Computed values

According to r2SCAN + one-dimensional multiphonon theory with HSE06 coupling, a substitutional Mn impurity at the Y site in cubic Y2O3 (Y site surrounded by 6 O atoms averaging 2.28 Å away, m_tot(q = +1) = 3 μB, m_tot(q = 0) = 4 μB) (remark: from an extrapolated curve; other routes probably dominate; depends on where the coupling is taken; such values missed their lab check badly, and real capture can be far faster) has a direct multiphonon-emission cross section for conduction-band electron capture at room temperature, q = +1 of 4.4e-17 cm².

At the harmonic transition-state theory on rev-vdW-DF2 level, the reaction CF3C(O)CHC(CF)O* → CF2C(O)CHC(CF)O* + F* on Al/Cu-terminated θ-CuAl2(101) (remark: this method missed its lab check on barriers) shows a base-10 logarithm of the forward reaction rate constant in s⁻¹ at 200 °C of 6.7, a base-10 logarithm of the forward reaction rate constant in s⁻¹ at 300 °C of 7.7, a base-10 logarithm of the forward reaction rate constant in s⁻¹ at 400 °C of 8.5 and a log10 k$_{b}$ (s⁻¹ per site, unit coverages) at 300 °C of 1.1.

At the HSE06 hybrid DFT level, Al on Si's site next to Ga on Si's site in α-quartz SiO2 (space group P3221) (charge -1, spin 1/2, about C1 symmetry, nucleus: O with 1 Al at 1.82 Å and 1 Ga at 1.90 Å, with the most spin) shows a ¹⁷O isotropic hyperfine coupling constant of -47.6 MHz, an anisotropic part b of the ¹⁷O hyperfine interaction (A∥ = a$_{iso}$ + 2b) of -134 MHz, a ¹⁷O nuclear quadrupole coupling e²Qq/h of -15.2 MHz, a η$_{Q}$ of 0.38, a site spin magnetisation (Voronoi-cell integration) of 0.921 electrons and a N$_{s}$↑ − N$_{s}$↓ in the atom's PAW sphere of 0.013 electrons.

According to DD-r2SCAN + one-dimensional multiphonon theory with HSE06 coupling, a vacancy–scandium defect pair (VC–ScSi) in 4H-SiC (C_h–Si_k site pair, total magnetization 0 μ_B (q = -1) and 1 μ_B (q = -2)) (remark: the spin is unsure; a lower electronic state was found; such values missed their lab check badly, and real capture can be far faster) has a direct multiphonon-emission cross section for conduction-band electron capture at room temperature, q = -1 of 2.9e-18 cm².

At the DD-PBE0 on HSE06 geometries level, a vacancy–sulfur defect pair (VZn–SO) in O1 Zn1 (charge +1, spin 1/2, about C1 symmetry, nucleus: S with 1 O at 1.63 Å and 2 Zn at 2.42 to 2.69 Å, part of the defect and with the most spin) shows a ³³S NQCC of 45.1 MHz and a site spin magnetisation (Voronoi-cell integration) of 0.463 electrons.

At the HSE06 ΔSCF on r2SCAN+rVV10 geometries level, a surface Hf atom (bonded to 6 O, and to S of the adsorbate; 1.1 Å below the adsorbate-free surface's top heavy atom) beside intact adsorbed EtSH on hydroxylated monoclinic HfO2(001), with 7.6 bridging OH per nm² (coverage 0.95 per nm²) (remark: its lab check passed, but had no case like this; less sure for a transition metal in a compound) shows a Hf 4f7/2 chemical shift referenced to the substrate's own Hf 4f7/2 line of -0.05 eV.

According to HSE06 hybrid DFT, W on Zr's site in monoclinic ZrO2 (space group P21/c) (charge 0, spin 1, about C1 symmetry, nucleus: O with 2 Zr at 2.05 to 2.13 Å and 1 W at 2.06 Å, 2.06 Å from the atom with the most spin) has a site-projected net spin of p character (PAW sphere) of 0.022 electrons.

According to PBE0-D3(BJ)/SMD//B3LYP-D4, H$_{3}$PO$_{4}$-assisted hydrolysis of the Ge-H bond in Ge(GeH$_{3}$)$_{3}$-H, a Ge cluster model, in water (direct reaction in 1 M etchant without forming an adduct, 3 extra explicit solvent waters) (remark: this method missed its lab check; the change with temperature is unreliable; ωB97M-V's barriers for Ge and SiGe are far above those from measured etch rates) has a base-10 logarithm of the per-bond Eyring rate in s⁻¹ at 80 °C and an etchant concentration of 1 mol L⁻¹ of -11.0 and a base-10 logarithm of the per-bond Eyring rate in s⁻¹ at 160 °C and an etchant concentration of 1 mol L⁻¹ of -8.5.

According to r2SCAN+rVV10 with HSE06 band edges, an interstitial nickel atom (Ni$_{\mathrm{i}}$) in hexagonal MoTe$_{2}$ (remark: a lower state may be missing; less sure for a partly filled d or f shell) has an ε(+1/0) − E$_{v}$ of 0.31 eV and an E$_{c}$ − ε(+1/0) of 0.88 eV.

According to PBEsol ΔSCF on r2SCAN geometries, a zinc–tellurium defect pair (ZnGa–TeP) in Ga1 P1 (charge 0, atom: Zn with 3 P at 2.32 Å and 1 Te at 2.65 Å, part of the defect) (remark: such values missed their lab check, which had only other elements; one k-point can split like atoms by about 0.3 eV) has a Zn 2p core-level shift with respect to Zn_Ga in the -1 charge state of 0.52 eV.

According to r2SCAN ΔSCF, a lithium–nitrogen defect pair (Li$_{\mathrm{i}}$–N$_{\mathrm{O}}$) in monoclinic Ga$_{2}$O$_{3}$ (charge 0, on the O site with 4 Ga at 1.87 to 2.07 Å, atom: Li with 4 O at 1.77 to 2.13 Å and 2 Ga at 2.30 to 2.34 Å, part of the defect) (remark: such values missed their lab check, which had only other elements) has a Li 1s core-level shift with respect to Li_Ga in the -2 charge state of 1.54 eV, an initial-state contribution to the Li 1s core-level shift relative to substitutional Li on the Ga site in charge state -2 of 2.03 eV and a final-state contribution to the Li 1s core-level shift relative to Li on the Ga site in charge state -2 of -0.49 eV.

According to DFT-LDA, the polar Pca2₁ phase of Hf$_{0.5}$Zr$_{0.5}$O$_{2}$ with 6.25 cat.% Er and compensating vacancies on 1.56% of O sites ((111) film with ε$_{xx}$ = ε$_{yy}$ = -2% in the film plane, one Hf$_{15}$Zr$_{15}$Er$_{2}$O$_{63}$ SQS supercell, all polar units switched together via the tetragonal phase) (remark: not checked against measurements) has a ferroelectric switching barrier of 37.7 meV per formula unit, an energy difference between the reversed and initial states at fixed dopant positions of 15.8 meV per formula unit and a spontaneous polarization P$_{s}$ (half the switched charge along c) of 54.2 μC cm⁻².